Simulation summary

rSCAN run on NbMoAl6 (Cmmm, No. 65) (remark: doubtful: it includes the strain energy of another functional's geometry) finished: E_f = -0.40 eV atom⁻¹
DFT (PBEsol) run on Pb3SeTe2 (C2/c) finished: E_f = -0.42 eV atom⁻¹